Calculated properties

(001)-oriented tetragonal Ru2Ge3 surface, Ru termination above 2 Ge, from the bulk band edges / DFT (r2SCAN) / electron affinity χ 3.48 eV
PbZrO3 (space group I4/mcm), (001) surface, ending in ZrO2 over PbO, from the bulk band edges / hybrid DFT (HSE06) / electron affinity χ 2.17 eV
Li4PbO4 (space group Cmcm), (112) surface, ending in Li over 2 O, from the bulk band edges / hybrid DFT (HSE06) / electron affinity χ 3.94 eV
(110)-oriented monoclinic ordered Rb0.5Li0.5F surface (space group C2/c, No. 15), LiF termination above RbF, from the bulk band edges / hybrid DFT (HSE06) / electron affinity χ 0.20 eV
(011)-oriented monazite-type LaAsO4 surface, O termination above O and LaAs, from the bulk band edges / hybrid DFT (HSE06) / electron affinity χ 2.11 eV
(110)-oriented monoclinic LaAl3O6 surface (space group C2/c, No. 15), O termination above LaAlO2, from the bulk band edges / DFT (r2SCAN) / electron affinity χ 3.65 eV
CoGeS (space group P21/c), (001) surface, ending in Ge over S, from the bulk band edges / DFT (r2SCAN) / electron affinity χ 4.65 eV
(010)-oriented orthorhombic Ti3SnO8 surface (space group Immm, No. 71), 2 O termination above Ti3SnO4, from the bulk band edges / hybrid DFT (HSE06) / electron affinity χ 5.21 eV
(0001)-oriented trigonal Ba5Ta4O15 surface (space group P-3m1, No. 164), Ba termination above 3 O, from the bulk band edges / DFT (r2SCAN) / electron affinity χ 1.50 eV
(21-34)-oriented rhombohedral Y3InO6 surface (space group R-3, No. 148), Y2O2 termination above O, from the bulk band edges / DFT (r2SCAN) / electron affinity χ 1.30 eV
Pb5(PO4)3Cl (space group P63/m), (10-12) surface, ending in O (out of Pb2O) over O (out of Pb2O2), O, half a plane of Pb2P2O2, Pb2O (out of Pb2O2), 2 Pb (out of Pb2O) and O, from the bulk band edges / DFT (r2SCAN) / electron affinity χ 2.73 eV
(02-1)-oriented triclinic CuZn3InS5 surface (space group P1, No. 1), CuZn3InS5 termination above S, from the bulk band edges / DFT (r2SCAN) / electron affinity χ 4.10 eV
(001)-oriented monoclinic SrCu2(SeO3)2Cl2 surface (space group P21, No. 4), Cu termination above SeO2Cl, from the bulk band edges / hybrid DFT (HSE06) / electron affinity χ 4.43 eV
(100)-oriented monoclinic Na4P4O8N4H4·2H2O surface (space group C2/c, No. 15), half a layer of Na2H2 termination above O, from the bulk band edges / hybrid DFT (HSE06) / electron affinity χ 0.26 eV
(100)-oriented cubic double perovskite Pb2MgWO6 surface, half a layer of Pb2O2 termination above MgWO4, from the bulk band edges / hybrid DFT (HSE06) / electron affinity χ 2.72 eV
(11-1)-oriented monoclinic Ag2Al2Te3S surface (space group C2, No. 5), AlTe termination above Te, from the bulk band edges / hybrid DFT (HSE06) / electron affinity χ 3.66 eV
(001)-oriented orthorhombic La2Zn2O5 surface (space group Pnma, No. 62), 2 O termination above O, from the bulk band edges / DFT (r2SCAN) / electron affinity χ 2.05 eV
Ba2HgS3 (space group Pnma), (100) surface, ending in Ba over S (out of HgS), Ba, S, Hg (out of HgS) and S, from the bulk band edges / hybrid DFT (HSE06) / electron affinity χ 1.09 eV
KF·2H2O (space group Pmc21), (110) surface, ending in H over 2 O, from the bulk band edges / r²SCAN+rVV10 / electron affinity χ 0.77 eV
BeGeN2 (space group Pna21), (110) surface, ending in GeN over GeN and BeN, from the bulk band edges / hybrid DFT (HSE06) / electron affinity χ 1.88 eV
rorisite (CaClF), (113) face, Cl termination above Ca, from the bulk band edges / hybrid DFT (HSE06) / electron affinity χ 0.70 eV
(001)-oriented triclinic CaAsO3 surface (space group P-1, No. 2), O (out of AsO2) termination above AsO (out of AsO2) and As, from the bulk band edges / DFT (r2SCAN) / electron affinity χ 3.48 eV
(10-1)-oriented monoclinic La2MnVO6 surface (space group P21/c, No. 14), O termination above O and O, from the bulk band edges / r²SCAN+U / electron affinity χ 3.40 eV
CrVO4-type VPO4 (space group Cmcm), (112) surface, ending in O over O, from the bulk band edges / hybrid DFT (HSE06) / electron affinity χ 4.43 eV
Ag2Cu2TeO6 (space group C2/m), (110) surface, ending in Cu over 2 O, from the bulk band edges / hybrid DFT (HSE06) / electron affinity χ 4.05 eV
(001)-oriented orthorhombic Zr3N4 surface, N termination above N, Zr and Zr, from the bulk band edges / hybrid DFT (HSE06) / electron affinity χ 3.99 eV
Mg6Ge2Si (space group Immm), (001) surface, ending in Mg2Ge over Mg2Si, from the bulk band edges / DFT (r2SCAN) / electron affinity χ 3.59 eV
(010)-oriented orthorhombic KCuZrSe3 surface (space group Cmcm, No. 63), half a layer of K termination above 2 Se, from the bulk band edges / hybrid DFT (HSE06) / electron affinity χ 1.43 eV
(100)-oriented orthorhombic MnGeO4 surface (space group Cmmm, No. 65), O termination above MnGeO2, from the bulk band edges / r²SCAN+U / electron affinity χ 6.99 eV
(10-11)-oriented rhombohedral Ba2BiSbO6 surface, half a layer of Bi termination above O, from the bulk band edges / hybrid DFT (HSE06) / electron affinity χ 0.92 eV
(10-14)-oriented rhombohedral MgZnTeSe surface (space group R3m, No. 160), Zn termination above TeSe, from the bulk band edges / r²SCAN+rVV10 / electron affinity χ 3.18 eV
(100)-oriented cubic AlP surface, half a layer of Al termination above P, from the bulk band edges / DFT (r2SCAN) / electron affinity χ 3.79 eV